Simulation summary

Fe6InPb5 (No. 44) / HISS (remark: doubtful: it includes the strain energy of another functional's geometry) / energy of mixing from FeIn and FePb in the P6/mmm structure: -12.04 meV/atom